DFT results

Crystal; Symmetry; Theory; Lowest zone-center optical phonon frequency (negative if imaginary) [cm-1]
BaRh3Sn2; P6/mmm; SevenNet-0 (machine-learned potential); 32.73
TaAlRu; Pmma; PET-OMAD-S (machine-learned potential); 73.67